## [GaBr₂(H₂O)₄]⁺(aq), singlet octahedral complex
B3LYP-D4/C-PCM with no outer waters results
Ga-Br distance: 2.430 angstrom
shortest Ga–O_w bond distance: 2.075 angstrom
longest Ga–OH2 bond length: 2.098 angstrom